Calculated properties

We ran rVV10 on TiHfS2Se2 [C2/m, monoclinic] and found that its N(E) within ~0.4 eV of E_F is 0.222 states/eV per atom.
When Cu4NiPtCo2 (11-20) [P3m1, trigonal] (t_film = 6.4 Å) is calculated with optB88-vdW, the theoretical E_gap is 0.0 eV.